DFT results

r2SCAN+rVV10 predicts that 2,2,6,6-tetramethyl-3,5-heptanedione (enol) adsorbed on bare Ru(0001) surface (cell footprint 1.57 nm²) has a shortest distance from the molecule's C to the surface's Ru of 2.15 Å, a shortest distance from the molecule's O to the surface's Ru of 2.03 Å, an elongation of the molecule's most stretched C-O bond on adsorption of 11 % and a net Bader charge of the adsorbed molecule of -0.77 e.
r2SCAN+rVV10 predicts that WF6/aminated m-HfO2(001) (3.8 μ-NH2 and 3.8 μ-OH per nm²) (molecular adsorption, coverage 0.95 nm⁻²) (remark: the surface is metastable, as it has a lower form; at best metastable, as a reacted form is lower in r2SCAN+rVV10) has a shortest bond from adsorbate F to surface Hf of 2.20 Å, a shortest bond from adsorbate W to surface O of 1.89 Å, a shortest hydrogen bond (O-H···F, from the surface's H to the acceptor) of 1.74 Å and a largest change in W-F bond length on adsorption of 0.227 Å.
r2SCAN-D4//ωB97X-D3(BJ) predicts that the gas-phase dissociative ionization e⁻ + PH(NHMe)2 → PH(NHMe)⁺ + NHMe + 2 e⁻ (remark: not checked against measurements) has a thermochemical threshold energy at 0 K of 9.94 eV.
rev-vdW-DF2 gives Br substituting for one Si atom at a depth of 1.4 Å in Si-terminated RhSi(011) (MnP structure) (lattice constants ordered b < a < c) (remark: this method missed its lab check on pure metals; metastable, as the impurity lies over 1 eV lower away from the site; reference state: a whole plane shifted sideways, so it may depend on the slab's size) a segregation energy (from the like site 4.2 Å deep, negative if this site is favored) of -0.23 eV.
HSE06 on r2SCAN geometries predicts that an O atom (bonded to 2 In and 2 Zn; 2.77 Å from the defect) at interstitial H (charge -1; as H on metal; nearest metals In at 1.8 Å, Zn at 2.3 Å, In at 2.8 Å, Zn at 3.0 Å and Zn at 3.1 Å) in amorphous oxide with a metal composition of In:Ga:Zn = 4:2:3 (remark: such values missed their lab check; a learned potential made the glass; usually not the lowest form at this charge; the sign means little, as η is near 1) has a quadrupole coupling C_Q of ¹⁷O of -1.77 MHz.
r2SCAN + T-matrix and Boltzmann transport predicts that substitutional Sc in diamond cubic Si (Fd-3m) (net charge -1 per defect, number density 1 x 10^20/cm^3, scattering by free charge carriers excluded) (remark: this method missed its lab check on dopants that give free carriers; its structure depends on the supercell's size) has a mean phonon-defect scattering rate from the force-constant change alone (1 THz) of 0.59 ns⁻¹, a mean phonon-defect scattering rate from the force-constant change alone (1.5 THz) of 3.7 ns⁻¹, a mean phonon-defect scattering rate from the force-constant change alone (2 THz) of 20 ns⁻¹, a mean phonon-defect scattering rate from the force-constant change alone (3 THz) of 170 ns⁻¹, a mean phonon-defect scattering rate from the force-constant change alone (4 THz) of 230 ns⁻¹ and a mean phonon-defect scattering rate from the force-constant change alone (6 THz) of 130 ns⁻¹.
r2SCAN+rVV10 predicts that wurtzite GaN with 12.5% Zn and 12.5% Hf on the cation sublattice (stress-free, one Ga36Zn6Hf6N48 SQS, homogeneous ferroelectric reversal along the path through the layered-hexagonal nonpolar reference) has a mean travel of the anions relative to the cations of 1.234 Å and an effective charge of an anion over its travel of -2.99 e.
transition-state theory on r2SCAN+rVV10 predicts that the reaction SiH2(NEt2)2 → SiH(NEt2)2* + H* (SiH2(NEt2)2 = bis(diethylamino)silane) on bare Mo(110) surface (in-plane cell area 1.12 nm², pressure of the gas 10 Pa) (remark: this method missed its lab check on sticking probabilities; an upper limit; no saddle was found) has a log10 of the reaction probability per collision (250 °C) of 0.0.